According to collision-limit rate theory on ωB97M-V//ωB97X-D3(BJ), the gas-phase protolysis ScBr3 + N2H4 → Sc(NH2NH)Br2 + HBr (remark: this method missed its lab check on rates; no saddle was found, and the real rate may be far lower; the pair may be trapped as a complex; a second search found a slower path, over a saddle) has a base-10 logarithm of an upper bound on the probability of reaction per collision (100 °C, high-pressure limit) of -2.6, a base-10 logarithm of an upper bound on the probability of reaction per collision (200 °C, high-pressure limit) of -2.1, a base-10 logarithm of an upper bound on the probability of reaction per collision (300 °C, high-pressure limit) of -1.8 and a base-10 logarithm of an upper bound on the probability of reaction per collision (400 °C, high-pressure limit) of -1.5.
According to collision-limit rate theory on ωB97M-V//ωB97X-D3(BJ), the gas-phase ligand exchange ScBr3 + BH3 → ScHBr2 + BH2Br (remark: not checked against measurements; no saddle was found, and the real rate may be far lower; the pair may be trapped as a complex) has a base-10 logarithm of an upper bound on the probability of reaction per collision (100 °C, high-pressure limit) of -16.4, a base-10 logarithm of an upper bound on the probability of reaction per collision (200 °C, high-pressure limit) of -12.6, a base-10 logarithm of an upper bound on the probability of reaction per collision (300 °C, high-pressure limit) of -10.1 and a base-10 logarithm of an upper bound on the probability of reaction per collision (400 °C, high-pressure limit) of -8.4.
According to collision-limit rate theory on ωB97M-V//ωB97X-D3(BJ), the gas-phase protolysis InCl3 + CH3OH → In(CH3O)Cl2 + HCl (remark: this method missed its lab check on rates; no saddle was found, and the real rate may be far lower) has a base-10 logarithm of an upper bound on the probability of reaction per collision (100 °C, high-pressure limit) of -11.1, a base-10 logarithm of an upper bound on the probability of reaction per collision (200 °C, high-pressure limit) of -8.8, a base-10 logarithm of an upper bound on the probability of reaction per collision (300 °C, high-pressure limit) of -7.3 and a base-10 logarithm of an upper bound on the probability of reaction per collision (400 °C, high-pressure limit) of -6.2.
According to collision-limit rate theory on ωB97M-V//ωB97X-D3(BJ), the vapor-phase conversion of Co(CH2CHCH2)(CO)2 into CoH(CH2CHCH2)(SiHCl2)(CO)2 via SiH2Cl2 oxidative addition (remark: this method missed its lab check on rates; no saddle was found, and the real rate may be far lower; a species has a lower, rearranged form; may be far slower at low pressure; the bond is only partly broken in the product) has a base-10 logarithm of an upper bound on the probability of reaction per collision (200 °C, high-pressure limit) of -0.4, a base-10 logarithm of an upper bound on the probability of reaction per collision (300 °C, high-pressure limit) of -1.2 and a base-10 logarithm of an upper bound on the probability of reaction per collision (400 °C, high-pressure limit) of -1.8.
According to collision-limit rate theory on ωB97M-V//ωB97X-D3(BJ), the gas-phase protolysis CuCl + H2O2 → Cu(OOH) + HCl (remark: this method missed its lab check on rates; no saddle was found, and the real rate may be far lower) has a base-10 logarithm of an upper bound on the probability of reaction per collision (100 °C, high-pressure limit) of -16.0, a base-10 logarithm of an upper bound on the probability of reaction per collision (200 °C, high-pressure limit) of -12.5, a base-10 logarithm of an upper bound on the probability of reaction per collision (300 °C, high-pressure limit) of -10.2 and a base-10 logarithm of an upper bound on the probability of reaction per collision (400 °C, high-pressure limit) of -8.6.
According to collision-limit rate theory on ωB97M-V//ωB97X-D3(BJ), the protolysis reaction ScCl3(g) + CH3CH(CH3)OH(g) → Sc(CH3CH(CH3)O)Cl2(g) + HCl(g) (remark: this method missed its lab check on rates; no saddle was found, and the real rate may be far lower; the pair may be trapped as a complex) has a base-10 logarithm of an upper bound on the probability of reaction per collision (100 °C, high-pressure limit) of -1.8, a base-10 logarithm of an upper bound on the probability of reaction per collision (200 °C, high-pressure limit) of -1.7, a base-10 logarithm of an upper bound on the probability of reaction per collision (300 °C, high-pressure limit) of -1.6 and a base-10 logarithm of an upper bound on the probability of reaction per collision (400 °C, high-pressure limit) of -1.5.